Calculated properties

When the reaction Ni(CH2CHCH2)Cp(g) + 2 SiH3N(CH3)2(g) → NiSi2(s) + CpH(g) + CH3CHCH2(g) + 2 HN(CH3)2(g) + H2(g) is calculated with RPBE//rev-vdW-DF2 (remark: this method missed its lab check, putting depositions too far uphill), the ΔE$_{elec}$ of reaction is -1.93 eV, the reaction free energy at 200 °C with each gas at 1 bar is -2.92 eV, the reaction free energy at 300 °C with each gas at 1 bar is -3.16 eV and the reaction free energy at 400 °C with each gas at 1 bar is -3.41 eV.
When nickel monosilicide (space group Pnma) (MnP-type structure, axes b < a < c, in tension along [100], other stresses relaxed) is calculated with r²SCAN (remark: past the peak, where the crystal may have given way), the energy relative to the unstrained structure at 4.4% tensile strain is 10.0 meV/atom.
We ran RPBE-D3//r2SCAN+rVV10 on TiI4/α-Al2O3(0001) (clean surface) (molecular adsorption, coverage 0.73 nm⁻²) (remark: not checked against measurements; partly dissociated, with a bond stretched by over 18%; at best metastable, as a reacted form is lower in r2SCAN+rVV10) and found that its adsorption energy E$_{ads}$ (negative = exothermic) is -2.99 eV.
When a self-supporting film (orientation (10$\bar{1}$0), thickness 0.84 nm) of molybdenum phosphide (space group P$\bar{6}$m2) (6 atomic layers, unlike faces with the top one P-terminated, with 9.7 Cl atoms/nm² adsorbed in an ordered layer on the top face, 300 K, current along [0001]) is calculated with r²SCAN (remark: not checked against measurements; the adsorbed atoms are so close that they probably repel and overlap), the ballistic conductance per unit width at E − E$_F$ = -0.2 eV is 7.42 G₀/nm, the ballistic conductance per unit width at E − E$_F$ = -0.1 eV is 7.95 G₀/nm, the ballistic conductance per unit width at E − E$_F$ = +0.1 eV is 6.89 G₀/nm and the ballistic conductance per unit width at E − E$_F$ = +0.2 eV is 5.79 G₀/nm.
When the elementary step Ti(CH$_3$)$_2$* + * → Ti(CH$_2$)(CH$_3$)* + H* on Al$_3$Ti(110) with Al termination is calculated with optB88-vdW//rev-vdW-DF2 (remark: the same calculation in rev-vdW-DF2 missed its lab check; the barrier may be too low, as DFT didn't follow the whole path), the reaction barrier measured from the adsorbed reactant is 0.78 eV.
We ran PBE0-D3(BJ)//ωB97X-D3(BJ) on gaseous W(CO)(N2) (name: carbonyl(dinitrogen)tungsten) (remark: a ground state's spin is unsure) and found that its relative electronic energy of the triplet (quintet = 0) is 0.09 eV.
When Al solute at the CSL-matched Mo(110)‖Ru(0001) interface (one solute atom per 1.05 nm², matched at 15:16 surface cells, rotated by 24.7°, Ru strained by 3% and 0.9%) is calculated with RPBE (remark: the same calculation in r2SCAN missed its lab check; an idealized interface, with no sites tried inside the Ru), the change in Griffith work of interfacial separation per solute atom (Rice-Wang, negative if embrittling), solute on the ruthenium fracture surface is 0.22 eV.
As measured, Pd (fcc, Fm-3m) has a vacancy formation energy of 1.85 eV. When a neutral vacancy in palladium (space group Fm$\bar{3}$m) is calculated with PBEsol on rescaled r2SCAN geometries (remark: not checked against measurements; run without spin, though r2SCAN would give the crystal moments), the formation energy E$_f$ is 1.44 eV.
When monoclinic (P21/c) Hf0.5Zr0.5O2 with Al on 12.5% of the cation sites and W on 6.25% of the cation sites (stress-free, one quasi-random Hf13Zr13Al4W2O64 cell) is calculated with HSE06, the mean static relative permittivity at constant strain is 20.4, the lowest principal low-frequency permittivity at constant strain, electronic plus ionic is 15.5, the middle principal static relative permittivity at fixed strain is 20.1 and the highest principal static relative permittivity at constant strain is 25.4.
When Si substituting for Hf in m-hafnium dioxide is calculated with r2SCAN with HSE06 band edges (remark: the carriers may be the host's own; a charge may not be stable), the most positive stable charge state is 4 e.
When the gas-phase ion-pair formation e⁻ + Ti(NCO)(OMe)3 → Ti(NCO)(OMe)2⁺ + OCH3⁻ + e⁻ is calculated with r2SCAN-D4//ωB97X-D3(BJ) (remark: not checked against measurements), the thermochemical threshold at 0 K is 9.67 eV.
When an Al vacancy defect in wurtzite aluminum nitride (space group P6$_3$mc) (charge -1, spin 1, about Cs symmetry, nucleus: Al with 4 N at 1.87 to 1.89 Å, 1.87 Å from the atom with the most spin, mean of 2 alike) is calculated with PBEsol on HSE06 geometries (remark: the isotropic part lacks core polarization), the ²⁷Al isotropic hyperfine coupling constant is -11.3 MHz and the axial hyperfine coupling constant b of ²⁷Al with A∥ = a + 2b is 0.45 MHz.
We ran HSE06 on 4H-Ag (space group P63/mmc) (remark: not checked against measurements) and found that its spin-summed Fermi surface area is 35.4 Å⁻², its average Fermi velocity is 16.3 ×10⁵ m/s and its g(E$_F$), electronic density of states per atom at the Fermi level is 0.240 states/(eV atom).
When an ordered monolayer of the phosphonic acid C12H24F3O3P (R-PO(OH)2 → RPO3H* + ½ H2, R = 12,12,12-trifluorododecyl) on (111) face of bare copper (3.64 molecules per nm², 1 per cell) is calculated with optB88-vdW on rev-vdW-DF2 geometries (remark: not checked against measurements), the average reaction energy per adsorbate (uncoated surface and gas as reference, negative = favourable) is -2.81 eV.
When cyclo[C(CCH)CHCH(O)CHCH](ads) + O(ads) → cyclo[C(CC)CHCH(O)CHCH](ads) + OH(ads) on Ru(10$\bar{1}$1) is calculated with harmonic transition-state theory on r2SCAN+rVV10//rev-vdW-DF2 (remark: the same calculation in rev-vdW-DF2 missed its lab check on barriers), the 200 °C forward rate constant per site at unit coverages, log10(k/s⁻¹) is -4.2, the 300 °C forward rate constant per site at unit coverages, log10(k/s⁻¹) is -1.2, the 400 °C forward rate constant per site at unit coverages, log10(k/s⁻¹) is 1.0 and the log₁₀(k_−1/s⁻¹), reverse step, per site with θ = 1 for each reacting adsorbate, T = 300 °C is 2.3.
We ran LAK on r2SCAN geometries on an O atom (bonded to 2 In and 2 Zn; to 2 In and 1 Zn without the defect; 3.18 Å from the defect) at interstitial H (charge +1; as a hydroxyl; nearest metals Zn at 2.3 Å, Zn at 2.3 Å, Zn at 2.5 Å, In at 2.6 Å and Ga at 2.9 Å) in a-InGaZnO$_4$ (remark: such values missed their lab check; a learned potential made the glass) and found that its ¹⁷O quadrupolar coupling constant C_Q is 2.78 MHz.
We ran r2SCAN-D4//ωB97X-D3(BJ) on F⁻ formation via the gas-phase ion-pair process GeF + e → F⁻ + Ge⁺ + e (remark: not checked against measurements) and found that its thermochemical threshold at 0 K is 10.00 eV.
When the gas-phase dissociative electron attachment e⁻ + WEtCl5 → WCl5 + C2H5⁻ is calculated with r2SCAN-D4//ωB97X-D3(BJ) (remark: not checked against measurements), the thermochemical threshold at 0 K is 1.36 eV.
When the reaction Ni(CH3CH(CH2)NCHCHNCH(CH3)CH3)(iPr-dad)* → Ni(iPr-dad)* + CH3CH(CH2)NCHCHNCH(CH3)CH3* on Ni-terminated δ-Ni2Si(100) (axes b < a < c) (iPr-dad: 1,4-diisopropyl-1,4-diazabutadiene) is calculated with RPBE//rev-vdW-DF2 (remark: the barrier may be too low, as DFT didn't follow the whole path), the reaction barrier measured from the adsorbed reactant is 0.10 eV.
When the gas-phase dissociation Cu(acac)(CNMe) → Cu(CNMe) + acac (CNMe: methyl isocyanide, acac: acetylacetonato) is calculated with B2GP-PLYP-D3(BJ)//ωB97X-D3(BJ) (remark: not checked against measurements), the bond strength (BDE, 0 K) is 4.67 eV.
When the initial uptake of tricarbonyl(trimethylenemethane)ruthenium after the inhibitor butylamine (100 Pa; a full layer wherever it stays) on clean Ru(0001) surface versus an a-SiO$_2$ surface with 4.1 OH groups per nm² (precursor at 10 Pa) is calculated with transition-state theory on r2SCAN+rVV10 (no better than guessing on published processes) (remark: this method missed its lab check on sticking probabilities; first steps on ideal surfaces, not a film's selectivity; one patch of a glass that a learned potential made; the reference surface relaxed to a lower form; the slab has a lower form; this approach missed its lab check on selectivity; uptake on Ru(0001) is rough), the log10(R_Ru(0001)/R_SiO$_2$) for uptake at 150 °C is 6.5.
We ran HSE06 on r2SCAN geometries on an In atom (bonded to 6 O; to 5 O without the defect; 2.53 Å from the defect) at interstitial H (charge -1; as a hydroxyl; nearest metals Ga at 2.3 Å, In at 2.5 Å, In at 2.5 Å, In at 2.8 Å and Ga at 2.9 Å) in amorphous In-Ga-Zn oxide (In:Ga:Zn = 3:1:1) (remark: such values missed their lab check, which had only other elements; a learned potential made the glass; it may ionize in a larger cell; metals trap two of the electrons, and in HSE06 such forms are almost never as stable as charge +1; includes a lasting rearrangement of the glass) and found that its nuclear quadrupole interaction constant C_Q(¹¹⁵In) is 110 MHz.
We ran PBEsol on r2SCAN geometries on an extra indium atom in a low-density model of amorphous SiO$_2$ (Fermi level at mid-gap) (remark: not checked against measurements; the glass is a bond-switching model) and found that its most stable charge state is 1 e.
When As substituting for one Si atom at a depth of 0.5 Å in Si-terminated tetragonal MoSi$_2$(112) is calculated with rev-vdW-DF2 (remark: this method missed its lab check on pure metals), the ΔE$_{sub}$ (As from AsH$_3$(g) − 3/2 H$_2$(g), Si to Si(s)) is -1.13 eV and the E$_{segr}$ from a like site at 4.4 Å depth to this site (negative if exothermic) is -0.91 eV.